Relaxed structures from a DFT study of SiH3I adsorbed on Si-terminated Mo5Si3(110)

They can include metastable forms and reference structures, such as a clean host or a free molecule. Learned potentials proposed many of the starting structures, and made any amorphous part.

A slab (H3IMo30Si25), relaxed in rev-vdW-DF2 with the first 21 atoms held:
59
Lattice="10.0396 0 0 -0.743 10.012 0 0 0 22.5" pbc="T T F"
Si 9.141 0.834 6
Si 7.344 2.503 6
Si 5.547 4.172 6
Si 3.75 5.84 6
Si 1.953 7.509 6
Si 0.156 9.178 6
Mo 6.842 0.161 7.01
Mo 1.4 1.508 7.01
Mo 3.248 3.498 7.01
Mo 7.846 4.845 7.01
Mo -0.346 6.835 7.01
Mo 4.251 8.183 7.01
Si 4.121 0.834 7.129
Si 0.527 4.172 7.129
Si 6.973 7.509 7.129
Mo 8.93 2.409 8.058
Mo 5.758 2.597 8.058
Mo 5.335 5.746 8.058
Mo 2.164 5.935 8.058
Mo 1.741 9.083 8.058
Mo 8.61 9.272 8.058
Mo 5.007 0.015 9.412
Si 0.783 0.849 9.396
Si 7.468 0.842 9.377
Si 3.868 4.156 9.398
Si 7.22 4.166 9.379
Mo -0.358 4.991 9.416
Mo 7.853 6.686 9.426
Si 0.274 7.514 9.375
Si 3.632 7.504 9.372
Mo 6.093 8.332 9.424
Mo 3.229 1.653 9.458
Mo 1.419 3.356 9.462
Mo 8.97 2.396 10.745
Mo 5.72 2.612 10.748
Mo 5.337 5.748 10.717
Mo 2.163 5.917 10.731
Mo 1.744 9.101 10.731
Mo 8.61 9.272 10.718
Mo 6.813 0.155 11.714
Mo 7.874 4.85 11.721
Mo -0.357 6.796 11.716
Mo 4.265 8.225 11.709
Si 4.152 0.821 11.801
Si 0.501 4.185 11.808
Si 6.974 7.509 11.828
Mo 1.384 1.445 11.932
Mo 3.259 3.566 11.937
Si 7.342 2.502 12.735
Si 1.954 7.513 12.73
Si 9.071 0.796 12.803
Si 5.612 4.211 12.8
Si 3.812 5.937 12.773
Si 0.097 9.087 12.777
H 1.677 0.956 13.629
H 2.975 4.023 13.654
Si 2.273 2.52 14.039
H 1.291 3.119 14.989
I 3.932 1.451 15.575

A slab (H3IMo30Si25), relaxed in rev-vdW-DF2 with the first 21 atoms held:
59
Lattice="10.0396 0 0 -0.743 10.012 0 0 0 22.5" pbc="T T F"
Si 9.141 0.834 6
Si 7.344 2.503 6
Si 5.547 4.172 6
Si 3.75 5.84 6
Si 1.953 7.509 6
Si 0.156 9.178 6
Mo 6.842 0.161 7.01
Mo 1.4 1.508 7.01
Mo 3.248 3.498 7.01
Mo 7.846 4.845 7.01
Mo -0.346 6.835 7.01
Mo 4.251 8.183 7.01
Si 4.121 0.834 7.129
Si 0.527 4.172 7.129
Si 6.973 7.509 7.129
Mo 8.93 2.409 8.058
Mo 5.758 2.597 8.058
Mo 5.335 5.746 8.058
Mo 2.164 5.935 8.058
Mo 1.741 9.083 8.058
Mo 8.61 9.272 8.058
Mo 5.007 0.017 9.412
Si 0.781 0.845 9.4
Si 7.469 0.835 9.379
Mo 3.229 1.654 9.45
Si 3.861 4.155 9.402
Si 7.217 4.165 9.378
Mo -0.357 4.99 9.418
Mo 7.853 6.685 9.424
Si 0.271 7.521 9.377
Si 3.634 7.511 9.378
Mo 6.092 8.329 9.426
Mo 1.414 3.348 9.464
Mo 8.96 2.403 10.738
Mo 5.328 5.734 10.725
Mo 2.16 5.916 10.708
Mo 1.743 9.117 10.744
Mo 8.61 9.269 10.721
Mo 5.719 2.607 10.754
Mo 6.807 0.142 11.719
Mo 7.876 4.85 11.719
Mo -0.355 6.797 11.717
Mo 4.276 8.238 11.72
Si 4.135 0.828 11.797
Si 0.506 4.181 11.811
Si 6.983 7.499 11.821
Mo 1.369 1.474 11.942
Mo 3.265 3.546 11.958
Si 7.348 2.497 12.735
Si 1.949 7.501 12.716
Si 9.073 0.787 12.786
Si 5.626 4.19 12.807
Si 3.821 5.954 12.768
Si 0.119 9.099 12.786
H 2.945 4.592 13.408
H 1.388 1.436 13.767
Si 2.545 2.544 14.083
H 1.762 3.266 15.134
I 4.048 1.097 15.472

A slab (H3IMo30Si25), relaxed in rev-vdW-DF2 with the first 21 atoms held:
59
Lattice="10.0396 0 0 -0.743 10.012 0 0 0 22.5" pbc="T T F"
Si 9.141 0.834 6
Si 7.344 2.503 6
Si 5.547 4.172 6
Si 3.75 5.84 6
Si 1.953 7.509 6
Si 0.156 9.178 6
Mo 6.842 0.161 7.01
Mo 1.4 1.508 7.01
Mo 3.248 3.498 7.01
Mo 7.846 4.845 7.01
Mo -0.346 6.835 7.01
Mo 4.251 8.183 7.01
Si 4.121 0.834 7.129
Si 0.527 4.172 7.129
Si 6.973 7.509 7.129
Mo 8.93 2.409 8.058
Mo 5.758 2.597 8.058
Mo 5.335 5.746 8.058
Mo 2.164 5.935 8.058
Mo 1.741 9.083 8.058
Mo 8.61 9.272 8.058
Mo 5.005 0.013 9.424
Si 0.774 0.835 9.376
Si 7.468 0.839 9.374
Mo 3.239 1.658 9.425
Mo 1.411 3.359 9.424
Si 3.872 4.177 9.376
Si 7.231 4.187 9.39
Mo 7.865 6.694 9.447
Si 0.27 7.495 9.41
Si 3.631 7.501 9.376
Mo 6.093 8.331 9.418
Mo -0.357 5 9.454
Mo 8.934 2.429 10.728
Mo 5.751 2.601 10.726
Mo 5.361 5.733 10.735
Mo 2.124 5.944 10.745
Mo 1.758 9.095 10.697
Mo 8.62 9.244 10.749
Mo 6.833 0.117 11.708
Mo 1.412 1.56 11.717
Mo 3.211 3.486 11.718
Mo 4.292 8.189 11.714
Si 4.125 0.836 11.829
Si 0.517 4.188 11.819
Si 6.98 7.496 11.798
Mo 7.827 4.813 11.904
Mo -0.303 6.906 11.943
Si 9.139 0.842 12.737
Si 3.754 5.836 12.728
Si 7.302 2.408 12.757
Si 5.471 4.109 12.827
Si 2.045 7.574 12.775
Si 0.229 9.287 12.755
H 8.408 4.429 13.517
Si 7.142 5.44 14.284
H 6.229 6.604 14.551
I 9.397 6.829 14.834
H 7.164 4.529 15.467
